First-principles data

Sr6CaBi2F10 (space group Cmmm); r2SCAN meta-GGA; contrast of the reflectance between polarisations at 633 nm 73 points; mean ε2 of the transitions between bands from 800 to 2500 nm 0.1; mean absorption of a small sphere in water from 700 to 1350 nm 43.0 μm² per μm³; mean absorption of a small sphere in water from 400 to 700 nm 4.5 μm² per μm³
Ta9Ir8AuGa2Si7 (space group I-4m2), (001) surface; r2SCAN meta-GGA (remark: may be polar); surface energy 2.22 J/m²
V4P7 (space group P-42m); r2SCAN meta-GGA (remark: the magnetic order is undecided); net moment 0.00 μB per atom
(001)-oriented Y2WN4 surface (space group Pnma); r2SCAN meta-GGA; surface energy 1.47 J/m²
Ti6Ru3Os3AsP5 (space group P31m); r2SCAN meta-GGA; shear modulus 104 GPa; Young's modulus 272 GPa
B2O3NH3 (space group P2_1); HSE06+D3; calculated band gap 6.98 eV
LaMgZnNbN4 (space group P1); HSE06 hybrid DFT; calculated least direct gap 3.44 eV; calculated band gap with spin-orbit coupling 2.98 eV
(211)-oriented Ta9VO25 surface (space group I-4); r2SCAN meta-GGA (remark: may be polar); surface energy 1.43 J/m²
Ba8Sr2Mg2Al2OsTa2W3O30 (space group Immm); r2SCAN+U; bulk modulus 160 GPa
V2Mn5Co2Ga3 (space group Immm); r2SCAN meta-GGA; bulk modulus 109 GPa
KNaTa2O6 (space group Fm-3m); a fit to the RPA's screening (on r2SCAN's bands); inverse range of the screening 1.37 Å⁻¹
K6Cd3V4S16 (space group I-43d), temperature: 300; r2SCAN meta-GGA; lattice thermal conductivity along c at 300 K by the Boltzmann equation in r2SCAN 0.48 W/(m K)
Sc3BN (space group R-3m); r2SCAN meta-GGA; shear modulus 65 GPa; Young's modulus 163 GPa
Zr2TiCl6 (space group P63/m), temperature: 300, grain: 20, mass of: Ti, mass: 91.2; Boltzmann equation in r2SCAN+U+rVV10, with Ti's mass set to 91.2; mean width of the phonons, as a share of their frequency, at 300 K by the Boltzmann equation in r2SCAN+U, with one element's mass changed 0.64 %; share of the lattice thermal conductivity that is tunnelling between modes at 300 K by the Boltzmann equation in r2SCAN+U, with one element's mass changed 1.73 %; share of the heat-carrying phonons' scattering that is by four-phonon collisions at 300 K by the Boltzmann equation in r2SCAN+U, with one element's mass changed 4.2 %; free path beyond which half of the heat is carried at 300 K by the Boltzmann equation in r2SCAN+U, with one element's mass changed 48.5 nm
ZnSnO2F2 (space group Pmmm); r2SCAN meta-GGA; net moment 0.00 μB per atom
Ca5MgZn8O2N8 (space group R-3m); r2SCAN meta-GGA; energy of formation -0.94 eV per atom
ZnAl2Te4 (space group I-42m), gap: G0W0, wavelength: 193, thickness: 500; r2SCAN with independent particles and G0W0's gap; spread of the onset of absorption between polarisations 0.17 eV; absorption coefficient at 193 nm 167.68 per μm; limiting solar efficiency of a film 500 nm thick 5.5 %; electronic permittivity by independent particles 6.74; Abbe number 10.9
Cd4Te3Se (space group P-43m); r2SCAN+rVV10, at 300 K with vibrations; volume at 300 K with vibrations by r2SCAN 33.13 Å³ per atom
Ba9Pb16Zr8O25Se2S14 (space group I4/mmm), gap: HSE06, wavelength: 365, period: 100, width: 30, height: 150; r2SCAN with the gap of HSE06, with independent particles; film's refractive index n at 365 nm 3.57; film's extinction coefficient k at 365 nm 2.37
Ba2LaAg5Se6 (space group C2/m); AMSET without the carriers' screening of phonons (r2SCAN's bands fitted to HSE06's, with spin-orbit coupling); share of polar phonons in the pure crystal's scattering of holes at 600 K 98 %; ratio of the best axis's peak power factor with holes at 600 K by AMSET to the worst axis's at that doping 5.0; peak power factor with holes at 600 K by AMSET along the best axis 3.8 μW/(cm K²); conductivity with 10¹⁹ holes per cm³ at 600 K by AMSET 7 S/cm; mobility with 10¹⁹ holes per cm³ at 600 K by AMSET 4 cm²/(V s)
famatinite InGa3As4; r2SCAN+rVV10; net moment 0.00 μB per atom
YBiMgGeO6 (space group P21); r2SCAN with the gap of HSE06, with independent particles; highest principal long-wave refractive index 2.15; energy of the single oscillator that stands for its dispersion 8.6 eV
Ag2ZnO2 (space group P41212), temperature: 900, bands: hse06, carriers: electrons, doping: 19; strained cells' stresses (r2SCAN); longitudinal modulus, as AMSET was given it 143 GPa
LiTiO2 (space group P-4m2); r2SCAN meta-GGA; energy of formation -2.84 eV per atom